CH2CCHCCH adsorbed on Mo(111) by detailed balance with unit sticking on rev-vdW-DF2 (remark: this method missed its lab check on binding energies) → log10 of the desorption rate constant in s⁻¹ (200 °C) -36.7, log10 of the desorption rate constant in s⁻¹ (300 °C) -26.7, log10 of the desorption rate constant in s⁻¹ (400 °C) -19.8
SiCl2 adsorbed on Ru(0001) by detailed balance with unit sticking on RPBE//rev-vdW-DF2 (remark: the same calculation in rev-vdW-DF2 missed its lab check on binding energies) → log10 of the desorption rate constant in s⁻¹ (200 °C) -8.7, log10 of the desorption rate constant in s⁻¹ (300 °C) -4.3, log10 of the desorption rate constant in s⁻¹ (400 °C) -1.3
PF₃ adsorbate on the Co/Si-terminated CoSi(100) facet by detailed balance with unit sticking on r2SCAN+rVV10//rev-vdW-DF2 (remark: the same calculation in rev-vdW-DF2 missed its lab check on binding energies; the slab's lower magnetic state isn't used) → log10 of the desorption rate constant in s⁻¹ (200 °C) -6.1, log10 of the desorption rate constant in s⁻¹ (300 °C) -2.2, log10 of the desorption rate constant in s⁻¹ (400 °C) 0.5
HCHO on Ir(211) by detailed balance with unit sticking on r2SCAN+rVV10//rev-vdW-DF2 (remark: the same calculation in rev-vdW-DF2 missed its lab check on binding energies) → log10 of the desorption rate constant in s⁻¹ (200 °C) -4.1, log10 of the desorption rate constant in s⁻¹ (300 °C) -0.4, log10 of the desorption rate constant in s⁻¹ (400 °C) 2.1
SiI₃OC(CH₃)(CHC(CH₃)(O))(ad) on the (011) face of IrSi ending in a layer of Si (b axis shortest, c axis longest) by detailed balance with unit sticking on r2SCAN+rVV10//rev-vdW-DF2 (remark: the same calculation in rev-vdW-DF2 missed its lab check on binding energies; a lower, chelated state may have been missed) → log10 of the desorption rate constant in s⁻¹ (200 °C) -10.5, log10 of the desorption rate constant in s⁻¹ (300 °C) -5.2, log10 of the desorption rate constant in s⁻¹ (400 °C) -1.5
HCN adsorbed on Mo/Si-terminated tetragonal MoSi2(110) by detailed balance with unit sticking on RPBE//rev-vdW-DF2 (remark: the same calculation in rev-vdW-DF2 missed its lab check on binding energies) → log10 of the desorption rate constant in s⁻¹ (200 °C) 2.3, log10 of the desorption rate constant in s⁻¹ (300 °C) 5.0, log10 of the desorption rate constant in s⁻¹ (400 °C) 6.8
adsorbed N(CH₃)₃ on the Al-terminated γ-TiAl(110) surface by detailed balance with unit sticking on optB88-vdW//rev-vdW-DF2 (remark: the same calculation in rev-vdW-DF2 missed its lab check on binding energies) → log10 of the desorption rate constant in s⁻¹ (200 °C) 5.8, log10 of the desorption rate constant in s⁻¹ (300 °C) 7.6, log10 of the desorption rate constant in s⁻¹ (400 °C) 8.9
SiO adsorbed on the Al-terminated Al₃Ta(110) surface by detailed balance with unit sticking on rev-vdW-DF2 (remark: this method missed its lab check on binding energies) → log10 of the desorption rate constant in s⁻¹ (200 °C) -6.4, log10 of the desorption rate constant in s⁻¹ (300 °C) -2.4, log10 of the desorption rate constant in s⁻¹ (400 °C) 0.3
TiF4 adsorbed on Si-terminated C49-TiSi2(021) (axes a < c < b) by detailed balance with unit sticking on r2SCAN+rVV10//rev-vdW-DF2 (remark: the same calculation in rev-vdW-DF2 missed its lab check on binding energies) → log10 of the desorption rate constant in s⁻¹ (200 °C) 11.7, log10 of the desorption rate constant in s⁻¹ (300 °C) 12.2, log10 of the desorption rate constant in s⁻¹ (400 °C) 12.5
HF adsorbed on the Si-terminated Mo₅Si₃(110) surface by detailed balance with unit sticking on rev-vdW-DF2 (remark: this method missed its lab check on binding energies) → log10 of the desorption rate constant in s⁻¹ (200 °C) 11.8, log10 of the desorption rate constant in s⁻¹ (300 °C) 12.1, log10 of the desorption rate constant in s⁻¹ (400 °C) 12.2
NCCHO on Cu(111) by detailed balance with unit sticking on r2SCAN+rVV10//rev-vdW-DF2 (remark: the same calculation in rev-vdW-DF2 missed its lab check on binding energies) → log10 of the desorption rate constant in s⁻¹ (200 °C) 5.5, log10 of the desorption rate constant in s⁻¹ (300 °C) 7.5, log10 of the desorption rate constant in s⁻¹ (400 °C) 8.8
Rh(CH₂CHCH₂)(CO)₂ on Rh(211) by detailed balance with unit sticking on r2SCAN+rVV10//rev-vdW-DF2 (remark: the same calculation in rev-vdW-DF2 missed its lab check on binding energies; the slab's lower magnetic state isn't used) → log10 of the desorption rate constant in s⁻¹ (200 °C) -33.7, log10 of the desorption rate constant in s⁻¹ (300 °C) -24.6, log10 of the desorption rate constant in s⁻¹ (400 °C) -18.3
WOI₂ on tetragonal WSi₂(112) with Si termination by detailed balance with unit sticking on optB88-vdW//rev-vdW-DF2 (remark: the same calculation in rev-vdW-DF2 missed its lab check on binding energies; the surface itself rearranges; some starts fell apart, so it may be short-lived) → log10 of the desorption rate constant in s⁻¹ (200 °C) -29.0, log10 of the desorption rate constant in s⁻¹ (300 °C) -20.6, log10 of the desorption rate constant in s⁻¹ (400 °C) -14.7
Ta((CH3)3CN)(N(CH3)2)3 adsorbed on N-terminated ε-TaN(10-11) by detailed balance with unit sticking on r2SCAN+rVV10//rev-vdW-DF2 (remark: the same calculation in rev-vdW-DF2 missed its lab check on binding energies; some starts fell apart, so it may be short-lived) → log10 of the desorption rate constant in s⁻¹ (200 °C) -25.0, log10 of the desorption rate constant in s⁻¹ (300 °C) -16.7, log10 of the desorption rate constant in s⁻¹ (400 °C) -10.9
CH₂CHCCH adsorbate on the Al/Co-terminated CoAl(110) facet by detailed balance with unit sticking on RPBE//rev-vdW-DF2 (remark: the same calculation in rev-vdW-DF2 missed its lab check on binding energies) → log10 of the desorption rate constant in s⁻¹ (200 °C) -0.1, log10 of the desorption rate constant in s⁻¹ (300 °C) 3.3, log10 of the desorption rate constant in s⁻¹ (400 °C) 5.7
CH3I adsorbed on Si-terminated TaSi2(10-12) by detailed balance with unit sticking on r2SCAN+rVV10//rev-vdW-DF2 (remark: the same calculation in rev-vdW-DF2 missed its lab check on binding energies) → log10 of the desorption rate constant in s⁻¹ (200 °C) 9.0, log10 of the desorption rate constant in s⁻¹ (300 °C) 10.0, log10 of the desorption rate constant in s⁻¹ (400 °C) 10.7